gamma-Ti3O5 (C2/c, monoclinic), W on the Ti site (site 1 of 2), 16.7% W / r2SCAN+SOC (remark: doubtful: a missing or small moment may come from starting with too little spin, or none) / N(E) within ~0.4 eV of EF 0.438 states/eV per atom
Pb3Sn2SeTe4 (Imm2), (010) surface, 12.6 Å film / DFT-HSE06 / γ_surf 0.12 J/m^2
orthorhombic AlIn3As4 (Amm2, orthorhombic), Mg on the In site (site 1 of 2), 1 in 12 / DFT-PBEsol / calculated largest energy gap near the Fermi level 0.200 eV / calculated E_gap (HOMO-LUMO) 0.000 eV
monoclinic SrSO3 (P2_1/m, monoclinic) / HSE06@PBE / calculated band gap 5.97 eV
rhombohedral ZnHgCd3S5(11-20) surface (R3m, rhombohedral), 8.1 Å film / SOGGA (remark: doubtful: it includes the strain energy of another functional's geometry) / γ_surf 0.35 J/m^2
Ag3Cd2HgP3S12 (C2) / DFT-r2SCAN / volume per atom 24.5 Å³/atom
Mg2AuAg (Fm-3m), (110) surface, 9.2 Å film / DFT-HSE06 / N(E) within ~0.2 eV of EF 0.291 states/eV per atom
SrAu2Ga (P63/mmc), Cd substituting for Au, 1 in 16 / DFT-PBEsol / energy of substitution 0.52 eV
Al5As3Sb2 (Cm), Te substituting for As (site 1 of 2), 1 in 15 / DFT-PBEsol (remark: doubtful) / energy of substitution 0.85 eV
monoclinic Sn3PbSr2Se9 (C2, monoclinic) / DFT-r2SCAN (remark: doubtful: it includes the strain energy of another functional's geometry) / heat of formation -0.76 eV per atom
tetragonal Al3AgNi2 (P4/mmm, tetragonal) / DFT-PBEsol / heat of formation -0.48 eV per atom
rhombohedral BiLuSr2O6 (R-3, rhombohedral), Sn on the Bi site, 1 in 4 / DFT-r2SCAN / unit-cell edge length a 5.936 Å / lattice parameter c 14.28 Å / ⟨dNN⟩ (dopant site, 6-fold coordination) 2.063 Å / atomic volume change ΔΩ/Ω0 -1.011 %